PET-OMAD-S (machine-learned potential) run on ordered W0.5Mo0.5N (space group P3m1, trigonal), -1.5% biaxial strain parallel to (10-10) finished: total energy per atom referenced to zero strain = 5.747 meV/atom, average of the two in-plane principal stresses (tension taken as positive) = -5.088 GPa
SevenNet-0 (machine-learned potential) run on Ge4N4OS (space group Cm), -2% uniaxial strain along [010] finished: total energy per atom referenced to zero strain = 2.354 meV/atom, uniaxial stress (tension positive) = -2.486 GPa